Cd4ScAlO7 [P63/mmc]
functional: SevenNet-0 (machine-learned potential)
bulk modulus K: 117 GPa

FeAlGe [I4mm]
functional: SevenNet-0 (machine-learned potential)
bulk modulus K: 156 GPa

VSi7C8 [P3m1, no. 156]
functional: PET-OMat-S (machine-learned potential)
bulk modulus K: 206 GPa

RuAl2 [Cmcm, no. 63]
functional: PET-OMat-S (machine-learned potential)
bulk modulus K: 161 GPa